First-principles data

compound & symmetry & functional & result \\
\hline
Zn$_{3}$Pd$_{2}$Na & P6/mmm, No. 191 & PBEsol & electrical resistivity at 300 K 7.0 μΩ cm \\
Rb$_{2}$CsOBr & P4/mmm, No. 123 & HSE06 & calculated smallest direct gap 1.38 eV \\
Cu$_{8}$Li$_{15}$Si$_{8}$ & R$\bar{3}$m, No. 166 & r²SCAN & formation energy per atom -0.28 eV/atom \\
MoTiC$_{2}$ & P6$_{3}$/mmc, No. 194 & PBEsol, at 300 K with vibrations & mean atomic volume at T = 300 K from the PBEsol functional with lattice vibrations 9.98 Å³/atom \\